Calculated properties

Q: What does PBEsol give for AgPt (P4/mmm) (1 + 1 superlattice) (remark: doubtful)?
A: The mean density of states in a window of roughly ±0.4 eV centred on E$_{F}$ is 0.693 states/eV per atom.

Q: What does LAK give for orthorhombic InZr (Pnma, #62)?
A: The mean density of states in a window of roughly ±0.4 eV centred on E$_{F}$ is 0.634 states/eV per atom.

Task: estimate the PW91 result for LaGe2 (P6/mmm).
Answer: mean density of states in a window of roughly ±0.4 eV centred on E$_{F}$ 0.561 states/eV per atom

Task: estimate the PBEsol result for tetragonal PtNiPdFe (P4/mmm, #123) (2:2 superlattice).
Answer: mean density of states in a window of roughly ±0.4 eV centred on E$_{F}$ 0.999 states/eV per atom, spin polarisation near the Fermi level -54.74 % and highest spin moment of any atom 3.134 Bohr magnetons

Task: estimate the WC result for siderite (FeCO$_{3}$) (R-3c, #167).
Answer: mean density of states in a window of roughly ±0.4 eV centred on E$_{F}$ 0.626 states/eV per atom, spin polarisation near the Fermi level -99.99 % and highest spin moment of any atom 3.389 Bohr magnetons
As measured, FeCO3 (R-3c) has an ordered moment of 5 μB (calcite type, for Fe, neutron diffraction).

Task: estimate the LDA result for hexagonal Sn$_{2}$Fe$_{3}$Mn$_{3}$ (P-6m2, #187).
Answer: mean density of states in a window of roughly ±0.4 eV centred on E$_{F}$ 0.982 states/eV per atom, spin polarisation near the Fermi level 14.49 % and highest spin moment of any atom 1.879 Bohr magnetons

Task: estimate the PBEsol result for tetragonal ordered Cd$_{0.5}$Hg$_{0.5}$O (P4/mmm, #123) (3:3 superlattice) (remark: doubtful).
Answer: mean density of states in a window of roughly ±0.4 eV centred on E$_{F}$ 0.118 states/eV per atom

Task: estimate the r2SCAN result for tetragonal ZnPdHf$_{2}$ (P4/mmm, #123).
Answer: mean density of states in a window of roughly ±0.4 eV centred on E$_{F}$ 0.720 states/eV per atom

Task: estimate the AM05 result for orthorhombic InTaSeS (Pmm2, #25) (1:1 superlattice).
Answer: mean density of states in a window of roughly ±0.4 eV centred on E$_{F}$ 0.369 states/eV per atom

Q: What does LAK give for Hf4Pt2AlGa (Pmmm) (1 + 1 superlattice)?
A: The mean density of states in a window of roughly ±0.4 eV centred on E$_{F}$ is 0.712 states/eV per atom.

Q: What does PBEsol give for orthorhombic PtNiFe$_{2}$ (Pmmm, #47)?
A: The mean density of states in a window of roughly ±0.4 eV centred on E$_{F}$ is 0.799 states/eV per atom, the spin polarisation near the Fermi level is -35.60 % and the highest spin moment of any atom is 2.688 Bohr magnetons.

Q: What does WC give for monoclinic PtNiRu$_{2}$GeSi$_{3}$ (Pm, #6) (1:1 superlattice)?
A: The mean density of states in a window of roughly ±0.4 eV centred on E$_{F}$ is 0.298 states/eV per atom.